Computed values

Within DFT (r2SCAN), Co2FeGa3 (P4/mmm) (remark: metallic, and in good metals electrons carry most of the heat) is found to have a K/G of 1.92, a P-wave velocity VP of 5.47 km s⁻¹, a vt of 3.03 km s⁻¹, an average sound speed v_avg of 3.38 km s⁻¹, a T_Debye of 439 K and a κ_min of 1.2 W/(m·K).
Within DFT (r2SCAN), Co2SbY5 (Fmmm) (remark: metallic, and in good metals electrons carry most of the heat) is found to have a K/G of 2.19, a P-wave velocity VP of 4.14 km s⁻¹, a vt of 2.20 km s⁻¹, an average sound speed v_avg of 2.46 km s⁻¹, a T_Debye of 251 K and a κ_min of 0.56 W/(m·K).
Within DFT (r2SCAN), La3ON2 (P-3m1) (remark: metallic, and in good metals electrons carry most of the heat) is found to have a K/G of 1.92, a P-wave velocity VP of 5.58 km s⁻¹, a vt of 3.09 km s⁻¹, an average sound speed v_avg of 3.45 km s⁻¹, a T_Debye of 391 K and a κ_min of 0.95 W/(m·K).
Within DFT (r2SCAN), β-La2O6W is found to have a K/G of 2.77, a P-wave velocity VP of 5.10 km s⁻¹, a vt of 2.52 km s⁻¹, an average sound speed v_avg of 2.83 km s⁻¹, a T_Debye of 350 K and a κ_min of 0.98 W/(m·K).
AuNa5O2Se (P4/mmm) was studied in DFT (r2SCAN), where its K/G equals 2.28, its P-wave velocity VP equals 3.99 km s⁻¹, its vt equals 2.10 km s⁻¹, its average sound speed v_avg equals 2.34 km s⁻¹, its T_Debye equals 257 K and its κ_min equals 0.62 W/(m·K).
Se6TaTi2 (C2/m) was studied in r2SCAN+rVV10 (remark: metallic, and in good metals electrons carry most of the heat), where its K/G equals 1.88, its P-wave velocity VP equals 3.25 km s⁻¹, its vt equals 1.81 km s⁻¹, its average sound speed v_avg equals 2.02 km s⁻¹, its T_Debye equals 213 K and its κ_min equals 0.48 W/(m·K).
Within r2SCAN+rVV10, Al2BaP4Sr2 (C2/m) is found to have a K/G of 1.58, a P-wave velocity VP of 4.63 km s⁻¹, a vt of 2.71 km s⁻¹, an average sound speed v_avg of 3.01 km s⁻¹, a T_Debye of 298 K and a κ_min of 0.62 W/(m·K).
Within DFT (r2SCAN), CeO5Rh2 (Pnma) is found to have a K/G of 2.81, a P-wave velocity VP of 6.41 km s⁻¹, a vt of 3.15 km s⁻¹, an average sound speed v_avg of 3.54 km s⁻¹, a T_Debye of 468 K and a κ_min of 1.4 W/(m·K).
Within DFT (r2SCAN), IrSi64 (R-3m) (remark: metallic, and in good metals electrons carry most of the heat) is found to have a K/G of 1.62, a P-wave velocity VP of 8.35 km s⁻¹, a vt of 4.86 km s⁻¹, an average sound speed v_avg of 5.39 km s⁻¹, a T_Debye of 591 K and a κ_min of 1.4 W/(m·K).
Within DFT (r2SCAN), B2Fe2Y (P-1) (remark: metallic, and in good metals electrons carry most of the heat) is found to have a K/G of 1.60, a P-wave velocity VP of 6.10 km s⁻¹, a vt of 3.56 km s⁻¹, an average sound speed v_avg of 3.95 km s⁻¹, a T_Debye of 508 K and a κ_min of 1.4 W/(m·K).
C18H8N4Se2Te2 (P-1) was studied in r2SCAN+rVV10 (remark: metallic, and in good metals electrons carry most of the heat), where its K/G equals 2.26, its P-wave velocity VP equals 3.12 km s⁻¹, its vt equals 1.65 km s⁻¹, its average sound speed v_avg equals 1.84 km s⁻¹, its T_Debye equals 233 K and its κ_min equals 0.65 W/(m·K).
Within DFT (r2SCAN), La2Mg3Zn2 (C2/m) (remark: metallic, and in good metals electrons carry most of the heat) is found to have a K/G of 2.39, a P-wave velocity VP of 3.91 km s⁻¹, a vt of 2.03 km s⁻¹, an average sound speed v_avg of 2.27 km s⁻¹, a T_Debye of 230 K and a κ_min of 0.51 W/(m·K).
Within DFT (r2SCAN), YSc3Ag4 (P4/mmm) (remark: metallic, and in good metals electrons carry most of the heat) is found to have a K/G of 2.57, a P-wave velocity VP of 4.42 km s⁻¹, a vt of 2.24 km s⁻¹, an average sound speed v_avg of 2.51 km s⁻¹, a T_Debye of 271 K and a κ_min of 0.65 W/(m·K).
Within DFT (r2SCAN), Pt2SrZn (R-3m) (remark: metallic, and in good metals electrons carry most of the heat) is found to have a K/G of 2.35, a P-wave velocity VP of 3.96 km s⁻¹, a vt of 2.06 km s⁻¹, an average sound speed v_avg of 2.31 km s⁻¹, a T_Debye of 258 K and a κ_min of 0.63 W/(m·K).
Mo3O10Sr4 (Immm) was studied in r2SCAN+U (remark: metallic, and in good metals electrons carry most of the heat), where its K/G equals 2.00, its P-wave velocity VP equals 6.84 km s⁻¹, its vt equals 3.75 km s⁻¹, its average sound speed v_avg equals 4.18 km s⁻¹, its T_Debye equals 523 K and its κ_min equals 1.4 W/(m·K).
Ti4NbCo5 (P4/mmm) was studied in DFT (r2SCAN) (remark: metallic, and in good metals electrons carry most of the heat), where its K/G equals 1.96, its P-wave velocity VP equals 6.29 km s⁻¹, its vt equals 3.47 km s⁻¹, its average sound speed v_avg equals 3.86 km s⁻¹, its T_Debye equals 482 K and its κ_min equals 1.3 W/(m·K).